Crystal	Symmetry	Case	Theory	Remark	Result
cubic Cr₂Ti	No. 227	grain-boundary-free, perfectly rough surfaces (p = 0), orientationally averaged	r²SCAN + a Boltzmann size-effect model	not checked against measurements; its bulk resistivity comes from a calculation that missed its lab check	resistivity of a 5 nm wide square wire at 295 K 40.6 μΩ-cm; resistivity of a 10 nm wide square wire at 295 K 27.3 μΩ-cm; resistivity of a 20 nm wide square wire at 295 K 20.5 μΩ-cm; resistivity of a 50 nm wide square wire at 295 K 16.4 μΩ-cm
B2 AgSc	-	(110) single crystal, transport along [001], fully diffuse surface scattering (p = 0)	r²SCAN + a Boltzmann size-effect model	not checked against measurements; its bulk resistivity comes from a calculation that missed its lab check	resistivity of a 5 nm wide square wire at 295 K 29.5 μΩ-cm; resistivity of a 10 nm wide square wire at 295 K 24.3 μΩ-cm; resistivity of a 20 nm wide square wire at 295 K 21.7 μΩ-cm
alpha-diplatinum silicide	-	(101) single crystal, transport along [010], fully diffuse surface scattering (p = 0)	r²SCAN + a Boltzmann size-effect model	not checked against measurements; its bulk resistivity comes from a calculation that missed its lab check	resistivity of a 5 nm wide square wire at 295 K 43.7 μΩ-cm; resistivity of a 10 nm wide square wire at 295 K 24.2 μΩ-cm; resistivity of a 20 nm wide square wire at 295 K 14.3 μΩ-cm
face-centered cubic lithium	-	grain-boundary-free, perfectly rough surfaces (p = 0), orientationally averaged	r²SCAN + a Boltzmann size-effect model	not checked against measurements	resistivity of a 5 nm wide square wire at 295 K 28.4 μΩ-cm; resistivity of a 10 nm wide square wire at 295 K 18.5 μΩ-cm; resistivity of a 20 nm wide square wire at 295 K 13.4 μΩ-cm; resistivity of a 50 nm wide square wire at 295 K 10.5 μΩ-cm